Within DD-r2SCANH with spin-orbit coupling, wurtzite ZnS [No. 186] is found to have a calculated E_gap of 4.00 eV. As measured, it has a band gap of 3.91 eV (2H, 2 K, gap at Gamma).

Cs2Se3 [No. 36] was studied in r2SCAN+rVV10, where its compression modulus equals 15 GPa.